DFT results

When the aqueous equilibrium [Mo(H2O)6]³⁺ + NO3⁻ ⇌ [Mo(NO3)(H2O)5]²⁺ + H2O (ligand, in any protonation state: nitrate) is calculated with ωB97M-V/C-PCM//B3LYP-D4 with no outer waters (remark: the same calculation in ωB97M-V/SMD missed its lab check), the log10 of the complex formation constant at 25 °C is 8.2.
When the substitution of NH$_{2}$OH for H$_{2}$O in aqueous [Mn(NH$_{2}$OH)(H$_{2}$O)$_{5}$]²⁺ to form [Mn(NH$_{2}$OH)$_{2}$(H$_{2}$O)$_{4}$]²⁺ (ligand, in any protonation state: hydroxylamine) is calculated with PBE0-D3(BJ)/SMD//B3LYP-D4 with 12 explicit outer waters (remark: the same calculation in ωB97M-V/SMD missed its lab check; the method's mean absolute error on like measurements is 2.2 log units), the log10 of the complex formation constant at 25 °C is 0.4.
We ran ωB97M-V/SMD//B3LYP-D4 with 12 explicit outer waters on the aqueous equilibrium [Ru(C2H7NO)(H2O)4]³⁺ + C2H7NO ⇌ [Ru(C2H7NO)2(H2O)2]³⁺ + 2 H2O (ligand, in any protonation state: ethanolamine) (remark: this method missed its lab check; the method's mean absolute error on like measurements is 1.8 log units; a structure keeps a stray imaginary mode) and found that its log10 of the complex formation constant at 25 °C is 7.3 and its Δ$_{r}$G° at 25 °C is -41.8 kJ mol⁻¹.
We ran ωB97M-V/C-PCM//B3LYP-D4 with no outer waters on the displacement of 2 H$_{2}$O from aqueous [Al(H$_{2}$O)$_{6}$]³⁺ by one C$_{6}$H$_{5}$O$_{3}$⁻ anion to form [Al(C$_{6}$H$_{5}$O$_{3}$)(H$_{2}$O)$_{4}$]²⁺ (ligand, in any protonation state: maltolate) (remark: the same calculation in ωB97M-V/SMD missed its lab check) and found that its log10 of the complex formation constant at 25 °C is 34.8.
When [In(H$_{2}$O)$_{6}$]³⁺(aq) + C$_{2}$H$_{2}$O$_{2}$S²⁻(aq) ⇌ [In(C$_{2}$H$_{2}$O$_{2}$S)(H$_{2}$O)$_{4}$]⁺(aq) + 2 H$_{2}$O (ligand, in any protonation state: thioglycolate) is calculated with ωB97M-V/SMD//B3LYP-D4 with no outer waters (remark: this method missed its lab check; the method's mean absolute error on like measurements is 8.1 log units), the log10 of the complex formation constant at 25 °C is 36.4 and the Δ$_{r}$G° at 25 °C is -207.6 kJ mol⁻¹.
When the aqueous equilibrium [Ca(H2O)9]²⁺ + C4H4O6²⁻ ⇌ [Ca(C4H4O6)(H2O)5] + 4 H2O (ligand, in any protonation state: L-tartrate) is calculated with PBE0-D3(BJ)/SMD//B3LYP-D4 with no outer waters (remark: the same calculation in ωB97M-V/SMD missed its lab check; the method's mean absolute error on like measurements is 8.8 log units), the log10 of the complex formation constant at 25 °C is 10.6.
We ran ωB97M-V/SMD//B3LYP-D4 with 12 explicit outer waters on the aqueous equilibrium [Zn(H2O)6]²⁺ + C2H6O7P2²⁻ ⇌ [Zn(C2H6O7P2)(H2O)4] + 2 H2O (ligand, in any protonation state: 1-hydroxyethane-1,1-diphosphonate) (remark: this method missed its lab check; the method's mean absolute error on like measurements is 1.8 log units) and found that its log10 of the complex formation constant at 25 °C is 3.5 and its Δ$_{r}$G° at 25 °C is -19.7 kJ mol⁻¹.
When the complex formation step Cd(H$_{2}$O)$_{7}$²⁺ + Cl⁻ ⇄ CdCl(H$_{2}$O)$_{5}$⁺ + 2 H$_{2}$O in aqueous medium is calculated with ωB97M-V/SMD//B3LYP-D4 with 12 explicit outer waters (remark: this method missed its lab check; the method's mean absolute error on like measurements is 1.8 log units), the log10 of the complex formation constant at 25 °C is 3.5 and the Δ$_{r}$G° at 25 °C is -20.0 kJ mol⁻¹.
We ran ωB97M-V/SMD//B3LYP-D4 with 12 explicit outer waters on [FeF$_{3}$(H$_{2}$O)$_{3}$]⁻ + F⁻ = [FeF$_{4}$(H$_{2}$O)$_{2}$]²⁻ + H$_{2}$O (aqueous) (remark: this method missed its lab check; the method's mean absolute error on like measurements is 1.8 log units; a structure keeps a stray imaginary mode) and found that its log10 of the complex formation constant at 25 °C is -3.6 and its Δ$_{r}$G° at 25 °C is 20.6 kJ mol⁻¹.
We ran LC-ωPBE-D3(BJ)/SMD//B3LYP-D4 with no outer waters on the substitution of NH$_{3}$ for H$_{2}$O in aqueous [Co(NH$_{3}$)$_{5}$(H$_{2}$O)]²⁺ to form [Co(NH$_{3}$)$_{6}$]²⁺ (remark: the same calculation in ωB97M-V/SMD missed its lab check; the method's mean absolute error on like measurements is 8.8 log units) and found that its log10 of the complex formation constant at 25 °C is 2.3.
We ran r²SCAN-D4/SMD//B3LYP-D4 with 12 explicit outer waters on the reaction [Sn(H$_{2}$O)$_{5}$]²⁺ + NH$_{3}$ ⇌ [Sn(NH$_{3}$)(H$_{2}$O)$_{5}$]²⁺ in aqueous solution (remark: the same calculation in ωB97M-V/SMD missed its lab check; the method's mean absolute error on like measurements is 1.9 log units) and found that its log10 of the complex formation constant at 25 °C is -0.8.
When complex formation in water ([YF$_{2}$(H$_{2}$O)$_{6}$]⁺ + F⁻ ⇄ [YF$_{3}$(H$_{2}$O)$_{4}$] + 2 H$_{2}$O) is calculated with PBE0-D3(BJ)/SMD//B3LYP-D4 with no outer waters (remark: the same calculation in ωB97M-V/SMD missed its lab check; the method's mean absolute error on like measurements is 8.8 log units), the log10 of the complex formation constant at 25 °C is 15.8.